Calculated properties

DFT-r2SCAN predicts that chlorine at the Σ9 (114)[1-10] symmetric tilt grain boundary in fcc iridium (one solute per 1.25 nm² of GB, occupying the most loosely packed Ir site) (remark: this method missed its lab check) has an impurity segregation energy with respect to the substitutional position in bulk Ir (negative = attractive) of -2.15 eV.